formula  space group  method  C44 [GPa]  C55 [GPa]  C66 [GPa]  C15 [GPa]  C25 [GPa]  C35 [GPa]
NbMn2P12  No. 15  r²SCAN  108  132  120  9.2  5.0  -8.3